r²SCAN ΔSCF on r²SCAN+rVV10 geometries run on clean Co(0001), C atom (bonded to 4 C) of intact adsorbed tBuCOOH, surface coverage 1.19 nm⁻² (remark: not checked against measurements) finished: initial-state part of the C 1s shift (relative to C bonded to 4 C in gaseous tBuCOOH, after adding the adsorbate-free surface's work function) = 1.57 eV
DFT (r2SCAN) run on Al3Ni2 (space group P-3m1, #164), Be diffusion via vacancies, substitutional on the Ni site, paired with V_Ni finished: μ(Be) at the transition state = 0 Bohr magnetons, relaxation volume at the saddle point = 1.1 Å3, closest Be-Al contact in the saddle-point configuration = 2.40 Å, closest Be-Ni contact in the saddle-point configuration = 2.54 Å
hybrid DFT (HSE06) run on Ge4Se3S (space group P-1, #2), Ca substitutional on Ge (Ca_Ge), ordered alloy, Wyckoff site 2i with 1 S and 2 Se neighbors at an average distance of 2.53 Å, chemical potentials of the pure elements (remark: not checked against measurements) finished: formation energy with the Fermi level at midgap = -3.42 eV, defect charge state q (E_F at midgap) = 0.00 e, E_form at the VBM (q = 0) = -3.42 eV
PBEsol on rescaled r²SCAN geometries run on osmium monosilicide (space group Pm-3m, #221), freestanding 1.03 nm thick membrane with (100) surface orientation, made, 7 atomic layers thick, Si-terminated top and bottom, current in the [011] direction at 300 K (remark: not checked against measurements; functionals differ widely on its moments) finished: width-normalised Sharvin conductance G_Sh/W = 11.7 G₀/nm, area-specific ballistic conductance G_bal/A = 0.882 ×10¹⁵ S/m², ratio of ballistic conductance per cross-sectional area to that of the bulk = 1.88, σ/σ_bulk (same constant τ) = 0.830